{"formula": "amorphous SiO2 with 4.1 OH per nm²", "case": "band of the antisymmetric Si-O stretch of O bonded to two Si (one mode per cell) at the reacting site after the step O-H* + SiMe3(OMe) → O-SiMe2(OMe)* + CH4, 1.5 nm² cell", "xc": "r2SCAN+rVV10", "remark": "one small patch, and a learned potential made the glass; the product may have lower forms", "avg. bond length (stretching bonds) [angstrom]": 1.619, "longitudinal Cartesian force constant between the bonded atoms [eV/Å²]": 26.0, "relative contribution of the named vibration to the band [%]": 79}
{"formula": "zinc-blende GaP", "case": "pair made of zinc substituting for gallium and zinc substituting for gallium, charge -1, spin 1/2, about C2v symmetry, nucleus: Ga with 4 P at 2.34 to 2.37 Å, 4.5 Å from the atom with the most spin, mean of 4 alike", "xc": "HSE", "remark": "probably depends on the cell's size; the isotropic part lacks core polarization", "isotropic hf interaction constant a of ⁶⁹Ga [MHz]": -19.3, "⁶⁹Ga anisotropic hyperfine parameter b (A∥ = a + 2b) [MHz]": -0.52}
{"formula": "pristine β-Si3N4(0001)", "case": "surface Si atom (bonded to 3 N, and to Cl of the adsorbate; 0.3 Å below the adsorbate-free surface's top heavy atom) beside intact adsorbed Cl2, coverage 0.67 × 10¹⁴ cm⁻²", "xc": "HSE06 ΔSCF on r2SCAN+rVV10 geometries", "remark": "its lab check passed, but had no case like this; the surface is metastable, as it has a lower form; at best metastable, as a reacted form is lower", "Si 2p3/2 binding energy (referenced to the vacuum level of the adsorbate-free surface, calibrated to one measured line) [eV]": 107.22, "ΔBE(Si 2p3/2) vs. the substrate peak [eV]": 0.41}
{"formula": "surface reaction CH3CH2OH_ads → CH3CH2O_ads + H_ads on Rh(111) with 3.0 × 10¹⁴ cm⁻² of preadsorbed PF3", "case": "1.01 nm² surface supercell", "xc": "harmonic transition-state theory on rev-vdW-DF2", "remark": "this method missed its lab check on clean surfaces' barriers", "log10 of the forward rate coefficient in s⁻¹ at 200 °C": 6.4, "log10 of the forward rate coefficient in s⁻¹ at 300 °C": 7.6, "log10 of the forward rate coefficient in s⁻¹ at 400 °C": 8.4, "log10 of the reverse rate constant in s⁻¹ at 300 °C, per site at unit coverages": 5.3}